Simulation summary

Task: estimate the PBE result for a neutral vacant Ge site (next to 2 Ge, 3 Si and 5 W) in WGeSi (Fmm2, orthorhombic) (27-atom host supercell).
Answer: mean outward shift of the defect site's first shell of neighbours -0.033 Å and largest shift of a host atom 0.195 Å

Q: What does PBE give for a neutral vacant N site in wurtzite InN (P6$_{3}$mc, hexagonal) (36-atom host supercell)?
A: The mean outward shift of the defect site's first shell of neighbours is -0.036 Å and the largest shift of a host atom is 0.042 Å.

Q: What does PBE give for neutral antisite Si on the Ge sublattice in ordered Ge$_{0.5}$Si$_{0.5}$O$_{2}$ (P2$_{1}$/c, monoclinic) (36-atom host supercell)?
A: The mean outward shift of the defect site's first shell of neighbours is -0.076 Å and the largest shift of a host atom is 0.090 Å.

Q: What does rev-vdW-DF2 give for a neutral Mo vacancy (site 2 of 3) in WMo3Te8 (Pmm2) (24-atom cell)?
A: The mean outward shift of the defect site's first shell of neighbours is -0.074 Å and the largest shift of a host atom is 0.124 Å.

Task: estimate the PBEsol result for a neutral vacant Ge site (site 8 of 9) in ordered Ge$_{0.5625}$Si$_{0.4375}$ (Pm, monoclinic) (32-atom host supercell).
Answer: mean outward shift of the defect site's first shell of neighbours -0.351 Å and largest shift of a host atom 0.398 Å

Q: What does PBEsol give for a neutral Zn vacancy in K3ZnH5 (I4/mcm) (36-atom cell)?
A: The mean outward shift of the defect site's first shell of neighbours is -0.643 Å and the largest shift of a host atom is 0.899 Å.

Task: estimate the PBE result for a neutral vacant Sn site (site 4 of 4) in Pb$_{2}$Sn$_{4}$S$_{3}$Se$_{3}$ (Pm, monoclinic) (24-atom host supercell).
Answer: mean outward shift of the defect site's first shell of neighbours 0.091 Å and largest shift of a host atom 0.230 Å

Task: estimate the PBE result for neutral antisite Hf on the Al sublattice (site 2 of 4) in Al$_{4}$HfZrC$_{5}$ (R3m, rhombohedral) (33-atom host supercell).
Answer: mean outward shift of the defect site's first shell of neighbours 0.092 Å and largest shift of a host atom 0.142 Å

Task: estimate the LDA result for neutral antisite Si on the Ru sublattice in B20 RuSi (32-atom host supercell).
Answer: mean outward shift of the defect site's first shell of neighbours -0.002 Å and largest shift of a host atom 0.192 Å

Task: estimate the PBE result for a neutral Sb vacancy (site 2 of 2) in In6P3AsSb2 (P3m1) (36-atom cell).
Answer: mean outward shift of the defect site's first shell of neighbours -0.320 Å and largest shift of a host atom 0.564 Å

Task: estimate the PBE+D3(BJ) result for neutral antisite Ga on the Se sublattice (site 1 of 2) in 3R-GaSe (28-atom host supercell).
Answer: mean outward shift of the defect site's first shell of neighbours 0.112 Å and largest shift of a host atom 0.164 Å

Task: estimate the PBEsol result for a neutral vacant Mo site in Mg$_{2}$TaMoO$_{6}$ (R3, rhombohedral) (40-atom host supercell) (remark: not the ground state).
Answer: mean outward shift of the defect site's first shell of neighbours 0.173 Å and largest shift of a host atom 0.283 Å